An In atom (with a share of the trapped electrons; neighbours O at 2.08, 2.13 and 2.15 Å; nearest metal Ga at 2.66 Å; 4.68 Å from the defect) at interstitial H (charge -1; as a hydroxyl; nearest metals Zn at 2.4 Å, Zn at 2.4 Å, Zn at 2.5 Å, In at 2.7 Å and Ga at 2.8 Å) in amorphous-phase InGaZnO₄ was studied in r2SCAN ΔSCF (remark: not checked against measurements; a learned potential made the glass; metals trap two of the electrons, and in HSE06 such forms are almost never as stable as charge +1; includes a lasting rearrangement of the glass; without the cell's charged background, about 0.2 eV higher per unit of positive charge), where its In 3d core-level binding energy shift relative to the In average in the defect-free film equals -0.24 eV.